Relaxed structures from a DFT study of the aqueous cleavage of the Zn-O bond of Zn(OH)(H2O)2-OGa(OH)2(H2O) (a cluster model of an oxide of In, Ga, Zn or Sn, such as IGZO or ITO) by H3PO4; 3 further explicit waters

They can include metastable forms and fragments. Learned potentials proposed many of the starting structures.

An intermediate (1 Ga, 18 H, 14 O, 1 P and 1 Zn atoms, singlet), relaxed in B3LYP-D4 in a continuum of water:
35
pbc="F F F"
O 0.161 -0.261 4.386
Ga 0.172 -0.438 2.554
O -1.42 -1.258 2
O 1.686 -1.344 1.911
O 0.072 1.17 1.593
Zn -0.466 1.188 -0.439
O 1.487 1.959 -0.925
O -1.236 1.444 -2.411
O -2.408 0.505 0.215
O 0.023 -2.7 -2.406
P 0.079 -2.135 -1.02
O 0.263 -0.641 -0.902
O 1.279 -2.828 -0.225
O -1.253 -2.575 -0.259
O -1.095 3.272 -0.178
O -0.802 -0.665 -4.034
O 3.211 0.413 0.464
H 1.045 -0.065 4.731
H -1.346 -2.136 0.645
H 2.69 -0.243 0.995
H -2.224 -0.162 0.927
H 1.624 2.873 -0.635
H -1.07 0.664 -3.012
H -0.871 2.214 -2.872
H -2.863 0.013 -0.486
H 0.862 1.717 1.72
H -1.899 -1.701 2.716
H -1.147 3.504 0.763
H 1.487 -2.321 0.624
H -1.984 3.445 -0.529
H 2.157 1.413 -0.427
H -0.517 -1.445 -3.489
H -1.613 -0.95 -4.481
H 3.755 -0.122 -0.133
H 2.164 -1.804 2.618

The products' complex (1 Ga, 18 H, 14 O, 1 P and 1 Zn atoms, singlet), relaxed in B3LYP-D4 in a continuum of water:
35
pbc="F F F"
O 0.681 0.552 4.893
Ga 0.886 0.151 3.099
O -0.854 -0.221 2.473
O 1.984 -1.331 2.777
O 1.621 1.529 2.083
Zn -0.309 0.88 -1.194
O 1.315 2.033 -0.476
O -1.113 2.731 -2.06
O -1.542 1.343 0.469
O 0.043 -3.097 -1.316
P 0.27 -2.183 -0.148
O 0.647 -0.744 -0.448
O 1.42 -2.809 0.75
O -1.05 -2.181 0.749
O 0.612 0.626 -3.142
O -2.015 -0.179 -2.01
O -0.497 -1.814 -3.573
H 1.532 0.718 5.325
H -1.023 -1.461 1.458
H 2.025 -1.908 3.555
H -1.444 2.267 0.747
H 1.166 2.987 -0.55
H -2.062 2.845 -1.888
H -1.033 2.729 -3.028
H -1.309 0.792 1.273
H 1.557 2.374 2.553
H -1.498 -0.263 3.196
H 1.58 0.62 -3.075
H 1.661 -2.229 1.561
H 0.361 -0.277 -3.458
H 1.44 1.848 0.508
H -1.686 -0.849 -2.656
H -2.465 -0.688 -1.318
H -0.258 -2.392 -2.794
H -0.645 -2.396 -4.332

The reactants' complex (1 Ga, 18 H, 14 O, 1 P and 1 Zn atoms, singlet), relaxed in B3LYP-D4 in a continuum of water:
35
pbc="F F F"
O 0.812 -2.48 2.295
Ga -0.45 -1.84 1.093
O 0.147 -2.455 -0.584
O -2.264 -1.995 1.413
O -0.272 0.011 0.911
Zn -1.201 0.957 -0.664
O -1.054 2.84 0.336
O -2.329 1.997 -2.167
O -3.053 0.329 0.247
O 3.181 -1.507 1.563
P 3.252 -0.666 0.205
O 2.333 0.543 0.329
O 2.661 -1.629 -0.929
O 4.685 -0.401 -0.106
O -1.28 -0.731 -2.018
O 0.689 1.413 -1.592
O 1.491 2.982 1.245
H 0.602 -2.253 3.214
H 0.08 -3.413 -0.711
H -2.637 -2.848 1.143
H 0.687 0.229 0.846
H -0.139 2.921 0.725
H -2.119 2.943 -2.219
H -2.193 1.654 -3.065
H -2.912 -0.564 0.666
H -3.777 0.215 -0.388
H 2.274 -1.84 1.852
H -1.663 2.904 1.088
H 1.709 -1.931 -0.805
H -0.754 -1.477 -1.613
H -2.181 -1.074 -2.118
H 0.801 0.926 -2.423
H 1.408 1.081 -0.987
H 1.562 3.04 2.21
H 1.905 2.119 1.007
